r2SCAN meta-GGA predicts that TiP-type ZrAs (space group P63/mmc) (at 4 GPa) has a ΔV/V0 of -2.955 %.
DFT (PBEsol) predicts that hcp Mg (at a pressure of 8 GPa) has a ΔV/V0 of -14.56 %.
DFT (PBEsol) gives GaN (at a pressure of 12 GPa) a ΔV/V0 of -5.473 %.
r2SCAN meta-GGA predicts that rhombohedral NaN3 (at a pressure of 5 GPa) has a ΔV/V0 of -12.54 %.
DFT (PBEsol) gives TlBiS2 (space group R-3m) (at a pressure of 2 GPa) a ΔV/V0 of -3.818 %.
DFT (PBEsol) predicts that nickeline (NiAs) (space group P63/mmc) (at a pressure of 8 GPa) has a ΔV/V0 of -4.515 %.
DFT (PBEsol) gives wurtzite ZnO (space group P63mc) (at 5 GPa) a ΔV/V0 of -3.131 %.
DFT (PBEsol) predicts that GaBP2 (space group P3m1) (at a pressure of 1.5 GPa) has a ΔV/V0 of -1.309 %.